Relaxed structures from a DFT study of a Ge dangling bond (backed by three Ge) near the interface of HfO2 on Ge(001)

They can include metastable forms and reference structures, such as a clean host or a free molecule. Learned potentials proposed many of the starting structures, and made any amorphous part.

A reaction's end (FGe88H5Hf37O86), relaxed in HSE06:
217
Lattice="11.3521 0 0 0 11.3521 0 -0.0988 -0.4446 27.7928" pbc="T T T"
Ge 11.069 8.811 0.444
Ge 0.378 2.476 0.491
Ge 8.168 5.531 0.512
Ge 5.868 7.966 0.49
Ge 2.659 0.047 0.595
Ge 8.753 11.339 0.64
Ge 5.116 3.262 0.66
Ge 3.31 5.028 0.696
Ge 9.826 7.034 1.674
Ge 7.08 9.811 1.691
Ge 4.223 1.373 1.902
Ge 10.086 1.408 2.049
Ge 1.474 4.098 1.975
Ge 6.942 4.12 2.04
Ge 4.224 6.915 1.966
Ge 1.291 9.92 1.974
Ge 11.292 5.619 3.16
Ge 8.478 8.429 3.231
Ge 5.675 11.232 3.186
Ge 8.504 2.762 3.347
Ge 2.774 8.43 3.264
Ge 2.799 2.661 3.442
Ge 5.652 5.611 3.475
Ge -0.003 11.276 3.513
Ge 7.083 1.266 4.685
Ge 9.916 4.239 4.713
Ge 1.362 6.983 4.664
Ge 4.239 9.856 4.675
Ge 4.219 4.133 4.797
Ge 7.097 7.067 4.773
Ge 9.863 9.803 4.756
Ge 1.415 1.324 4.906
Ge 5.682 2.703 6.134
Ge 2.78 5.586 6.126
Ge 11.321 8.387 6.125
Ge 11.31 2.802 6.187
Ge 8.509 5.635 6.17
Ge 5.643 8.463 6.154
Ge 2.866 11.232 6.21
Ge 8.469 11.245 6.154
Ge 7.082 4.16 7.542
Ge 4.198 7.013 7.539
Ge 4.287 1.323 7.608
Ge 9.882 1.338 7.566
Ge 1.404 4.203 7.598
Ge 9.931 7.018 7.614
Ge 1.392 9.796 7.556
Ge 7.07 9.86 7.595
Ge -0.03 -0.112 8.945
Ge 5.626 5.578 8.933
Ge 5.685 -0.093 9.033
Ge 2.844 2.767 8.983
Ge 8.499 2.781 8.993
Ge -0.005 5.602 9.024
Ge 2.785 8.394 8.999
Ge 8.518 8.471 9.009
Ge 1.398 1.312 10.326
Ge 7.056 7.01 10.317
Ge 7.108 1.353 10.418
Ge 4.229 4.206 10.437
Ge 9.961 4.161 10.425
Ge 4.218 9.821 10.376
Ge 1.362 7.025 10.481
Ge 9.946 9.877 10.48
Ge 2.796 -0.089 11.745
Ge 8.529 5.672 11.724
Ge 0.028 2.673 11.81
Ge 5.671 2.756 11.81
Ge 5.622 8.372 11.754
Ge 8.576 0.023 11.877
Ge 2.741 5.567 11.882
Ge -0.003 8.462 11.966
Ge 7.277 4.095 13.095
Ge 7.046 9.903 13.058
Ge 4.155 1.363 13.16
Ge 4.194 6.974 13.243
Ge 1.321 4.13 13.302
Ge 9.888 6.998 13.335
Ge 1.48 9.921 13.332
Ge 10.043 1.34 13.414
Ge 5.912 5.64 14.291
Ge 5.5 -0.185 14.425
Ge 10.8 5.086 14.523
Ge 8.191 8.362 14.533
Ge 9.095 3.292 14.57
Ge 3.18 8.732 14.637
Ge 2.616 2.534 14.682
O 6.775 7.218 14.687
Ge 0.272 0.076 14.895
O 4.364 10.011 15.219
O 1.48 1.331 15.512
H 6.317 0.471 15.552
O 5.875 5.191 15.998
H 11.244 5.342 15.951
O 3.509 2.844 16.129
O 2.583 8.45 16.235
O 8 8.81 16.238
O 8.645 3.027 16.258
O 10.908 10.76 16.316
O 3.004 5.633 16.377
O 8.464 5.943 16.67
Hf 6.579 7.112 16.84
O 0.006 7.897 17.026
O 4.974 8.093 17.159
O 4.324 0.543 17.345
Hf 1.821 6.898 17.437
O 8.075 0.497 17.503
O 5.758 3.029 17.513
Hf 7.469 4.181 17.452
O 2.082 10.647 17.545
Hf 3.96 4.39 17.562
Hf 4.022 9.817 17.562
Hf 2.414 1.308 17.719
O 0.247 5.633 17.918
Hf 6.205 1.109 17.98
Hf 0.246 9.7 18.036
O 2.191 3.327 18.124
Hf 9.82 6.708 18.184
Hf 8.163 9.814 18.152
O 6.102 10.292 18.215
O 5.818 5.629 18.345
Hf 9.725 1.541 18.531
O 7.584 7.713 18.515
O 0.49 1.206 18.573
O 9.847 8.608 18.833
O 9.861 10.88 18.826
O 2.782 5.669 18.908
O 1.854 8.327 18.9
O 8.022 2.714 18.957
O 10.442 3.467 18.968
O 8.299 5.257 18.954
Hf 0.885 4.269 19.297
O 3.957 9.874 19.578
O 2.877 1.125 19.756
O 5.741 0.977 19.877
O 4.234 3.764 19.885
Hf 6.761 6.443 19.918
O 0.579 10.216 20.061
O 7.76 10.191 20.129
O 10.228 6.11 20.177
Hf 9.048 4.038 20.454
O 5.967 8.169 20.518
O 10.07 1.352 20.597
Hf 5.752 10.244 20.576
Hf 0.996 0.854 20.66
Hf 2.422 9.106 20.749
O 1.246 2.872 20.828
Hf 4.416 2.091 20.909
Hf 3.389 5.436 20.861
Hf 9.603 10.392 20.941
O 1.234 5.438 21.021
O 7.833 5.45 21.317
O 3.348 7.367 21.332
O 5.356 5.787 21.464
O 10.441 3.891 21.907
Hf 10.971 6.752 21.934
O 9.55 8.579 21.897
O 8.049 3.03 22.025
O 4.194 9.568 22.047
O 2.033 10.845 21.988
O 0.904 8.317 22.118
O 5.445 0.326 22.24
O 10.922 -0.137 22.348
O 8.39 0.165 22.343
Hf 5.162 7.775 22.397
O 3.222 1.74 22.493
O 5.331 3.152 22.519
O 3.028 4.392 22.544
Hf 1.002 3.891 22.623
Hf 9.669 1.859 22.734
Hf 6.769 4.509 22.746
O 6.75 9.249 22.727
Hf 3.677 -0.116 23.316
O 9.524 6.441 23.346
O 0.351 2.055 23.394
O 6.755 6.733 23.355
Hf 0.625 9.875 23.43
O 0.613 5.711 23.523
Hf 8.384 8.208 23.634
Hf 6.873 -0.162 23.701
Hf 3.848 3.224 23.988
O 4.589 7.505 24.32
O 2.477 9.836 24.267
O 9.514 3.396 24.421
O 10.366 9.044 24.419
O 9.375 0.951 24.607
O 6.82 1.622 24.748
O 1.851 3.688 24.672
O 7.353 4.619 24.688
O 5.04 10.533 24.724
O 4.85 4.742 24.812
O 3.101 1.409 24.927
O 8.017 9.901 24.863
Hf 9.323 5.382 25.05
O 0.344 -0.172 25.126
Hf 1.124 1.711 25.238
Hf 6.073 6.318 25.274
O 8.114 7.031 25.448
Hf 1.392 5.676 25.459
Hf 3.585 8.786 25.582
Hf 9.766 10.597 25.584
Hf 8.35 2.36 25.685
O 2.12 7.48 25.671
H 5.424 -0.408 26.114
O 10.947 5.707 26.163
O 11.151 2.441 26.651
O 5.184 7.791 26.66
O 8.592 4.115 26.934
H 0.307 7.994 26.935
F 5.742 -0.23 27.035
O 8.613 0.575 26.984
H 5.482 2.476 27.03
O 2.531 4.953 26.955
O 3.181 9.873 27.208
O 1.537 0.886 27.605
O 6.706 6.083 27.608
O 9.862 9.734 27.587

A reaction's end (FGe88H5Hf37O86), relaxed in HSE06:
217
Lattice="11.3521 0 0 0 11.3521 0 -0.0988 -0.4446 27.7928" pbc="T T T"
Ge 11.095 8.864 0.408
Ge 0.469 2.494 0.497
Ge 8.22 5.582 0.516
Ge 5.907 8.003 0.485
Ge 2.724 0.046 0.601
Ge 8.776 0.024 0.67
Ge 3.361 5.096 0.662
Ge 5.254 3.351 0.806
Ge 9.883 7.075 1.667
Ge 7.14 9.819 1.728
Ge 4.297 1.375 1.904
Ge 10.146 1.446 2.039
Ge 1.553 4.124 1.964
Ge 4.278 6.959 1.971
Ge 1.336 9.927 1.963
Ge 7.081 4.207 2.147
Ge 0 5.645 3.149
Ge 5.735 11.24 3.213
Ge 2.813 8.45 3.273
Ge 8.542 8.444 3.251
Ge 2.889 2.71 3.439
Ge 8.594 2.776 3.396
Ge 0.055 -0.046 3.497
Ge 5.699 5.671 3.512
Ge 7.137 1.286 4.704
Ge 9.996 4.268 4.734
Ge 1.407 7.001 4.673
Ge 4.281 9.872 4.689
Ge 4.282 4.169 4.822
Ge 7.156 7.108 4.805
Ge 9.924 9.835 4.759
Ge 1.483 1.35 4.887
Ge 2.822 5.606 6.14
Ge 0.013 8.407 6.132
Ge 2.909 -0.1 6.214
Ge 8.521 -0.09 6.167
Ge 5.734 2.722 6.15
Ge 0.029 2.818 6.194
Ge 8.56 5.651 6.182
Ge 5.687 8.49 6.177
Ge 4.328 1.34 7.615
Ge 9.934 1.357 7.569
Ge 1.453 4.22 7.615
Ge 7.13 4.178 7.555
Ge 4.24 7.031 7.552
Ge 9.973 7.04 7.623
Ge 1.432 9.816 7.562
Ge 7.115 9.883 7.611
Ge 5.662 5.588 8.944
Ge 0.005 -0.101 8.954
Ge 5.72 -0.077 9.043
Ge 2.884 2.777 8.996
Ge 8.541 2.791 9.001
Ge 0.029 5.613 9.03
Ge 2.818 8.408 9.007
Ge 8.553 8.482 9.021
Ge 1.429 1.322 10.334
Ge 7.088 7.021 10.327
Ge 7.14 1.365 10.425
Ge 4.263 4.214 10.448
Ge 9.993 4.174 10.432
Ge 4.249 9.833 10.383
Ge 1.389 7.037 10.486
Ge 9.974 9.888 10.489
Ge 8.555 5.678 11.734
Ge 2.817 -0.087 11.752
Ge 0.05 2.679 11.816
Ge 5.698 2.759 11.82
Ge 5.646 8.379 11.76
Ge 8.597 0.028 11.886
Ge 2.761 5.57 11.883
Ge 0.016 8.466 11.973
Ge 7.302 4.098 13.101
Ge 7.066 9.908 13.067
Ge 4.171 1.367 13.165
Ge 4.212 6.974 13.238
Ge 1.336 4.136 13.306
Ge 9.906 7.003 13.35
Ge 1.492 9.924 13.336
Ge 10.059 1.347 13.419
Ge 5.923 5.635 14.287
Ge 5.505 -0.19 14.429
Ge 10.816 5.087 14.532
Ge 8.197 8.357 14.543
Ge 9.11 3.294 14.585
Ge 3.184 8.72 14.631
Ge 2.618 2.531 14.679
O 6.782 7.212 14.683
Ge 0.269 0.07 14.902
O 4.366 10.001 15.209
O 1.478 1.329 15.508
H 6.32 0.46 15.562
O 5.864 5.185 15.99
H 11.26 5.337 15.961
O 3.519 2.846 16.113
O 2.575 8.442 16.223
O 7.985 8.802 16.244
O 8.644 3.019 16.265
O 10.884 10.756 16.313
O 2.98 5.622 16.362
O 8.45 5.927 16.673
Hf 6.561 7.101 16.84
O -0.008 7.884 17.004
O 4.953 8.077 17.143
O 4.287 0.529 17.327
Hf 1.795 6.886 17.424
O 8.05 0.485 17.502
O 5.746 3.015 17.497
Hf 7.454 4.167 17.46
Hf 3.993 9.801 17.546
O 2.048 10.63 17.528
Hf 3.939 4.377 17.55
Hf 2.378 1.285 17.721
O 0.221 5.621 17.917
Hf 6.171 1.091 17.953
Hf 0.215 9.682 18.037
O 2.157 3.309 18.092
Hf 9.796 6.69 18.181
Hf 8.138 9.803 18.157
O 6.066 10.274 18.196
O 5.801 5.614 18.338
Hf 9.689 1.533 18.545
O 7.554 7.7 18.517
O 0.449 1.194 18.571
O 9.817 8.598 18.788
O 2.755 5.655 18.889
O 1.813 8.305 18.895
O 9.82 10.874 18.862
O 7.995 2.709 18.965
O 10.412 3.463 18.976
O 8.278 5.246 18.964
Hf 0.865 4.247 19.283
O 3.908 9.854 19.557
O 2.834 1.105 19.746
O 5.706 0.962 19.844
O 4.198 3.749 19.838
Hf 6.736 6.428 19.917
O 0.566 10.204 20.051
O 7.707 10.165 20.128
O 10.191 6.123 20.182
Hf 9.027 4.032 20.472
O 5.918 8.147 20.507
Hf 5.696 10.223 20.548
O 10.026 1.361 20.613
Hf 0.945 0.836 20.659
Hf 2.376 9.086 20.75
O 1.204 2.856 20.822
Hf 3.364 5.423 20.84
Hf 4.385 2.077 20.872
O 1.209 5.425 21.001
Hf 9.525 10.409 20.98
O 7.795 5.431 21.33
O 3.305 7.342 21.337
O 5.327 5.777 21.46
O 10.414 3.924 21.931
Hf 10.949 6.741 21.938
O 9.518 8.581 21.912
O 4.138 9.532 22.024
O 1.984 10.829 21.987
O 8.029 3.025 22.051
O 0.863 8.323 22.139
O 5.397 0.289 22.191
O 10.883 -0.122 22.362
O 8.343 0.139 22.352
O 5.311 3.139 22.439
Hf 5.134 7.752 22.395
O 3.196 1.732 22.466
O 3.015 4.361 22.504
Hf 0.99 3.888 22.613
O 6.729 9.193 22.718
Hf 9.617 1.865 22.778
Hf 6.718 4.498 22.759
Hf 3.62 -0.14 23.279
O 0.303 2.079 23.412
O 9.526 6.437 23.371
O 6.741 6.682 23.374
O 0.641 5.723 23.51
Hf 0.561 9.881 23.457
Hf 6.781 -0.209 23.703
Hf 8.368 8.194 23.65
Hf 3.854 3.18 23.942
O 4.583 7.486 24.33
O 2.395 9.886 24.318
O 10.295 9.082 24.444
O 9.47 3.383 24.458
O 9.141 0.998 24.634
O 6.608 1.634 24.601
O 1.879 3.694 24.649
O 4.965 10.399 24.596
O 7.342 4.517 24.739
O 4.886 4.733 24.683
O 3.093 1.392 24.902
O 7.934 9.873 24.886
O 0.226 -0.103 25.127
Hf 9.356 5.355 25.082
Hf 1.129 1.733 25.228
Hf 6.061 6.3 25.278
Hf 1.451 5.726 25.421
O 8.096 6.976 25.46
Hf 3.66 8.87 25.54
Hf 8.037 2.489 25.61
Hf 9.655 10.668 25.583
O 2.163 7.525 25.667
O 11.006 5.738 26.139
O -0.058 2.533 26.681
O 5.23 7.812 26.651
O 8.643 4.18 26.942
O 2.66 4.983 26.89
H 0.33 8.048 26.895
O 8.47 0.568 27.008
F 6.08 2.639 27.047
H 5.458 -0.355 27.187
H 6.091 0.039 27.226
O 3.38 9.922 27.245
O 1.584 0.858 27.615
O 9.87 9.783 27.585
O 6.71 6.083 27.65

A reaction's end (FGe88H3Hf37O86), relaxed in HSE06:
215
Lattice="11.3521 0 0 0 11.3521 0 -0.0988 -0.4446 27.7928" pbc="T T T"
Ge 11.082 8.864 0.403
Ge 0.464 2.483 0.495
Ge 8.214 5.574 0.515
Ge 5.898 7.994 0.486
Ge 2.731 0.043 0.598
Ge 8.749 0.024 0.66
Ge 3.356 5.085 0.658
Ge 5.25 3.337 0.803
Ge 9.878 7.07 1.662
Ge 7.124 9.813 1.726
Ge 4.294 1.368 1.91
Ge 10.133 1.436 2.03
Ge 1.547 4.117 1.961
Ge 4.269 6.948 1.97
Ge 1.333 9.924 1.952
Ge 7.074 4.199 2.144
Ge -0.005 5.639 3.146
Ge 8.536 8.44 3.246
Ge 5.728 11.233 3.219
Ge 2.804 8.444 3.267
Ge 2.884 2.707 3.439
Ge 8.589 2.77 3.393
Ge 0.047 -0.053 3.488
Ge 5.693 5.663 3.509
Ge 7.133 1.281 4.704
Ge 9.99 4.263 4.731
Ge 1.401 6.996 4.67
Ge 4.272 9.863 4.688
Ge 4.278 4.163 4.823
Ge 7.149 7.103 4.8
Ge 9.919 9.831 4.755
Ge 1.475 1.343 4.881
Ge 5.73 2.717 6.15
Ge 2.817 5.602 6.139
Ge 0.007 8.401 6.129
Ge 8.517 -0.096 6.166
Ge 0.024 2.813 6.191
Ge 8.554 5.648 6.178
Ge 5.681 8.484 6.175
Ge 2.901 11.247 6.212
Ge 4.322 1.334 7.613
Ge 9.93 1.352 7.567
Ge 1.448 4.214 7.613
Ge 7.126 4.174 7.553
Ge 4.235 7.026 7.551
Ge 9.967 7.035 7.621
Ge 1.426 9.81 7.56
Ge 7.109 9.878 7.608
Ge 5.658 5.583 8.943
Ge 0 -0.106 8.953
Ge 5.715 -0.083 9.041
Ge 2.879 2.772 8.995
Ge 8.537 2.787 8.999
Ge 0.024 5.609 9.028
Ge 2.813 8.403 9.005
Ge 8.547 8.478 9.019
Ge 1.424 1.317 10.333
Ge 7.084 7.016 10.326
Ge 7.136 1.361 10.423
Ge 4.259 4.209 10.447
Ge 9.988 4.169 10.431
Ge 4.245 9.828 10.381
Ge 1.385 7.032 10.485
Ge 9.97 9.884 10.488
Ge 8.551 5.673 11.732
Ge 2.813 -0.092 11.751
Ge 0.046 2.674 11.815
Ge 5.693 2.754 11.819
Ge 5.642 8.374 11.759
Ge 8.593 0.024 11.885
Ge 2.757 5.566 11.882
Ge 0.012 8.461 11.972
Ge 7.297 4.094 13.1
Ge 7.061 9.903 13.066
Ge 4.167 1.362 13.164
Ge 4.208 6.97 13.238
Ge 1.333 4.132 13.305
Ge 9.902 6.999 13.348
Ge 1.489 9.92 13.336
Ge 10.056 1.342 13.419
Ge 5.918 5.63 14.287
Ge 5.502 -0.193 14.429
Ge 10.812 5.083 14.531
Ge 8.193 8.354 14.542
Ge 9.105 3.29 14.583
Ge 3.182 8.717 14.632
Ge 2.616 2.528 14.679
O 6.779 7.208 14.682
Ge 0.267 0.067 14.903
O 4.365 9.997 15.21
O 1.476 1.325 15.509
H 6.32 0.457 15.559
O 5.861 5.181 15.99
H 11.257 5.333 15.96
O 3.52 2.844 16.11
O 2.573 8.439 16.224
O 7.983 8.799 16.242
O 8.639 3.016 16.263
O 10.884 10.753 16.314
O 2.978 5.62 16.361
O 8.449 5.924 16.672
Hf 6.56 7.097 16.84
O -0.009 7.881 17.006
O 4.952 8.073 17.144
O 4.286 0.526 17.328
Hf 1.794 6.882 17.425
O 8.05 0.482 17.504
O 5.745 3.012 17.498
Hf 7.453 4.163 17.461
Hf 3.938 4.374 17.549
Hf 3.993 9.797 17.549
O 2.047 10.625 17.53
Hf 2.377 1.281 17.724
O 0.22 5.617 17.916
Hf 6.171 1.088 17.954
Hf 0.214 9.679 18.038
O 2.157 3.305 18.091
Hf 9.795 6.687 18.182
Hf 8.137 9.8 18.157
O 6.066 10.271 18.195
O 5.801 5.61 18.338
Hf 9.689 1.529 18.547
O 7.553 7.698 18.517
O 0.449 1.19 18.573
O 9.817 8.594 18.791
O 2.754 5.651 18.888
O 1.813 8.302 18.896
O 9.82 10.869 18.863
O 7.996 2.707 18.965
O 10.413 3.459 18.976
O 8.278 5.244 18.963
Hf 0.865 4.243 19.283
O 3.908 9.851 19.561
O 2.832 1.101 19.748
O 5.706 0.958 19.845
O 4.197 3.745 19.838
Hf 6.735 6.425 19.916
O 0.565 10.201 20.054
O 7.707 10.159 20.127
O 10.192 6.119 20.181
Hf 9.029 4.031 20.472
O 5.916 8.143 20.506
O 10.027 1.358 20.615
Hf 5.698 10.219 20.553
Hf 0.944 0.833 20.663
O 1.203 2.853 20.823
Hf 3.364 5.419 20.84
Hf 2.375 9.083 20.752
Hf 4.384 2.073 20.873
O 1.209 5.421 21
Hf 9.525 10.402 20.98
O 7.795 5.43 21.329
O 3.304 7.339 21.338
O 5.327 5.773 21.459
O 10.413 3.925 21.934
Hf 10.948 6.737 21.939
O 9.515 8.572 21.911
O 8.028 3.022 22.048
O 4.135 9.528 22.028
O 1.983 10.826 21.992
O 0.861 8.321 22.142
O 5.397 0.285 22.192
O 8.341 0.134 22.346
O 10.881 -0.128 22.364
O 5.309 3.138 22.439
Hf 5.132 7.749 22.395
O 3.196 1.729 22.467
O 3.015 4.357 22.504
Hf 0.989 3.886 22.613
O 6.726 9.191 22.714
Hf 9.613 1.86 22.777
Hf 6.718 4.494 22.756
Hf 3.621 -0.142 23.283
O 0.299 2.075 23.41
O 9.526 6.429 23.373
O 6.739 6.678 23.373
O 0.646 5.724 23.508
Hf 0.563 9.879 23.461
Hf 8.365 8.186 23.648
Hf 6.783 -0.212 23.704
Hf 3.852 3.177 23.944
O 4.586 7.489 24.331
O 2.395 9.889 24.327
O 10.293 9.078 24.443
O 9.461 3.371 24.46
O 9.12 0.986 24.627
O 6.592 1.636 24.591
O 1.875 3.691 24.647
O 4.97 10.403 24.603
O 7.335 4.512 24.737
O 4.877 4.731 24.691
O 3.091 1.391 24.904
O 7.929 9.86 24.884
O 0.217 -0.103 25.128
Hf 9.352 5.345 25.083
Hf 1.126 1.731 25.226
Hf 6.058 6.296 25.278
Hf 1.453 5.73 25.419
O 8.094 6.967 25.461
Hf 3.669 8.877 25.547
Hf 8.021 2.478 25.608
Hf 9.647 10.66 25.58
O 2.169 7.527 25.675
O 11.006 5.733 26.134
O -0.063 2.525 26.68
O 5.23 7.804 26.651
O 8.634 4.172 26.941
O 2.656 4.975 26.887
H 0.309 8.051 26.886
O 8.438 0.559 26.996
F 6.07 2.597 27.047
O 3.41 9.924 27.255
O 1.585 0.852 27.613
O 9.852 9.782 27.584
O 6.705 6.077 27.652
